tantalum metal (Im-3m, no. 229), freestanding 0.94-nm-thick (110)-oriented thin film, 4 monolayers; RPBE on rescaled r2SCAN geometries (remark: this method missed its lab check on elements' work functions); work function 4.67 eV